H-transfer step from adsorbed CH₂CHCCH₂O to the Ru(101̄1) surface, CH₂CHCCH₂O* → CHCHCCH₂O* + H* by optB88-vdW//rev-vdW-DF2 (remark: not checked against measurements) → reaction energy with each species adsorbed separately -0.22 eV